Calculated properties

- Ga2SeS (P3m1), sheet, 1 layer: r2SCAN meta-GGA calculated E_g (direct) 2.848 eV
- Cd2STe (R3m): rSCAN calculated E_g (direct) 0.382 eV